Calculated properties

vdW-DF3-opt2 predicts that Cd4S2TeSe (space group I-4) has a CBM effective mass of 0.06 m_0.
hybrid DFT (HSE06) gives a sheet of Bi2SbGaTe6 a computed HOMO-LUMO gap of 0.646 eV.
MS0 gives a (001) slab of A15 molybdenum (film thickness 8.1 Å) (remark: doubtful: it includes the strain energy of another functional's geometry) a surface energy of 3.06 J m⁻². Experiment gives Mo (Im-3m) a mean surface energy of 1.96 J/m² (at melting point).
OFR2 predicts that NiAs-type AlP (space group P63/mmc) has a D(E) averaged from about 0.4 eV below to about 0.4 eV above E$_{F}$ of 0.182 states/eV per atom.
DFT (LDA) gives potassium-site rubidium in monoclinic KPbF2Br (space group C2/c, #15) (substituted fraction x = 1/6) an energy of substitution of 0.10 eV.
hybrid DFT (HSE06) gives orthorhombic YNiGe$_{3}$ (space group No. 65) a D(E) averaged from about 0.2 eV below to about 0.2 eV above E$_{F}$ of 0.214 states/eV per atom.
DFT-PBEsol gives orthorhombic K$_{2}$PtI$_{3}$Br (space group No. 38) an enthalpy of formation of -1.09 eV/atom.
DFT (r2SCAN) gives the (010) surface of Y5ScN6 (space group C2/m) (15.3 Å film) a computed bandgap energy of 0.43 eV.
DFT (LDA) predicts that neutral Cu on the Ir site (Cu$_{Ir}$) in tetragonal IrAgCu$_{6}$ (space group No. 123) (supercell size: 32 atoms) has a D(E) averaged from about 0.4 eV below to about 0.4 eV above E$_{F}$ of 0.483 states/eV per atom.
DFT (r2SCAN) predicts that orthorhombic ordered Ta$_{0.25}$Nb$_{0.75}$Au$_{2}$ (space group No. 71) has an average bond length from Ta to its 14 closest atoms of 2.979 Å.
rVV10 gives S substituting for Se in CrSeI (space group P21/m) (1 in 8) an energy of substitution of -0.45 eV.
r²SCAN+SOC predicts that Sb substituting for Sn (next to 3 Ni and 3 Pd) in PdAuNiSn2 (space group P3m1) (1 in 12) has a D(E) averaged from about 0.4 eV below to about 0.4 eV above E$_{F}$ of 0.365 states/eV per atom.